Simulation summary

ordered FeAl₁.₅Ga₀.₅ in C2
functional: PET-OMat-S (machine-learned potential)
polycrystalline shear modulus in the Voigt-Reuss-Hill approximation: 60.14 GPa
VRH Young's modulus: 154.4 GPa
Poisson's ratio (Hill): 0.284
speed of sound (longitudinal, polycrystalline): 5.964 km/s
shear sound speed (polycrystalline): 3.276 km/s
θD^el: 462.9 K

CdZn₃Se₃Te in R3m
functional: PET-OMAD-S (machine-learned potential)
polycrystalline shear modulus in the Voigt-Reuss-Hill approximation: 21.85 GPa
VRH Young's modulus: 57.87 GPa
elastic stiffness constant C11: 88.20 GPa
elastic stiffness constant C12: 39.33 GPa
elastic stiffness constant C13: 34.69 GPa
elastic stiffness constant C33: 100.7 GPa

ordered HgS₀.₂₅Se₀.₇₅ in P3m1, on the lattice of Cd4SSe3
functional: PET-OMat-S (machine-learned potential)
polycrystalline shear modulus in the Voigt-Reuss-Hill approximation: 13.66 GPa
VRH Young's modulus: 37.61 GPa
elastic stiffness constant C11: 68.98 GPa
elastic stiffness constant C12: 44.07 GPa
elastic stiffness constant C13: 37.72 GPa
elastic stiffness constant C33: 80.98 GPa

RbInBiH in P3m1, on the lattice of RbGaBiH
functional: DFT-r2SCAN
polycrystalline shear modulus in the Voigt-Reuss-Hill approximation: 15.66 GPa
VRH Young's modulus: 40.72 GPa
elastic stiffness constant C11: 77.32 GPa
elastic stiffness constant C12: 32.35 GPa
elastic stiffness constant C13: 22.35 GPa

RhCo3Ni2Pt6 in I4/mmm
functional: DFT-r2SCAN
remark: doubtful
polycrystalline shear modulus in the Voigt-Reuss-Hill approximation: 108.1 GPa
VRH Young's modulus: 280.6 GPa
elastic stiffness constant C11: 339.4 GPa
elastic stiffness constant C12: 196.8 GPa
elastic stiffness constant C13: 173.0 GPa
elastic stiffness constant C33: 319.9 GPa

Mg2Pb2P3As in C2, on the lattice of Mg2Sn2P3As
functional: DFT-r2SCAN
polycrystalline shear modulus in the Voigt-Reuss-Hill approximation: 22.98 GPa
VRH Young's modulus: 61.81 GPa
Poisson's ratio (Hill): 0.344
speed of sound (longitudinal, polycrystalline): 4.356 km/s
shear sound speed (polycrystalline): 2.122 km/s

CoPd₂Cu₄ in R3m
functional: MACE-MPA-0 (machine-learned potential)
polycrystalline shear modulus in the Voigt-Reuss-Hill approximation: 57.66 GPa
VRH Young's modulus: 153.1 GPa
elastic stiffness constant C11: 247.6 GPa
elastic stiffness constant C12: 110.5 GPa
elastic stiffness constant C13: 88.58 GPa
elastic stiffness constant C33: 263.2 GPa

C15 CaNi₂ in Fd3̄m
functional: MACE-MPA-0 (machine-learned potential)
polycrystalline shear modulus in the Voigt-Reuss-Hill approximation: 41.31 GPa
VRH Young's modulus: 105.8 GPa
elastic stiffness constant C11: 125.9 GPa
elastic stiffness constant C12: 57.25 GPa
elastic stiffness constant C44: 46.76 GPa
Poisson's ratio (Hill): 0.280